Calculated properties

| Crystal | Symmetry | Case | Method | Result |
|---|---|---|---|---|
| WMo6 | C2/m | +1.6% biaxial strain in the (001) plane | EAM (force field) | E(ε) − E(0) 11.22 meV/atom; mean in-plane normal stress in the tension-positive convention 7.091 GPa |
| W2MoSe4Te2 | P3m1 | ε_biax = +1.5% in the (0001) plane, all other strains zero | r2SCAN+D3(BJ) | E(ε) − E(0) 6.238 meV/atom; mean in-plane normal stress in the tension-positive convention 2.947 GPa |
| Ti2Ir intermetallic | Fd-3m | biaxially strained by +1.2% in the (111) plane | PET-OMAD-S (machine-learned potential) | E(ε) − E(0) 3.022 meV/atom; mean in-plane normal stress in the tension-positive convention 2.525 GPa |
| Na3Ag3As2 | R-3m | +1.2% uniaxial strain along [1-100] | r2SCAN | E(ε) − E(0) 0.249 meV/atom; uniaxial stress σ (positive in tension) 0.345 GPa |
| Mo3RuIrPt intermetallic | Amm2 | +1.2% [001] uniaxial strain | PET-OMat-S (machine-learned potential) | E(ε) − E(0) 1.657 meV/atom; uniaxial stress σ (positive in tension) 2.918 GPa |
| barium rhodium phosphide Ba4RhP | C2/m | ε_biax = +1.6% in the (001) plane, all other strains zero | MACE-MPA-0 (machine-learned potential) | E(ε) − E(0) 1.731 meV/atom; mean in-plane normal stress in the tension-positive convention 0.361 GPa |
| Pd7Al | I4/mmm | +1.6% biaxial strain in the (001) plane, other dimensions held | MACE-MPA-0 (machine-learned potential) | E(ε) − E(0) 7.313 meV/atom; mean in-plane normal stress in the tension-positive convention 4.620 GPa |
| RbLi3S2 | C2/m | +2.25% biaxial strain in the (100) plane | r2SCAN | E(ε) − E(0) 2.596 meV/atom; mean in-plane normal stress in the tension-positive convention 1.135 GPa |